First-principles data

We ran r²SCAN on Sr on Ga's site in β-Ga2O3 (C2/m) (octahedral Ga site, charge -1) and found that its on-site spring constant k$_{min}$ of strontium in the most compliant direction is 11.0 eV/Å², its intermediate principal value of the onsite force-constant tensor Φ$_{ii}$ of the strontium atom is 16.3 eV/Å² and its on-site spring constant k$_{max}$ of strontium in the direction of greatest stiffness is 19.0 eV/Å².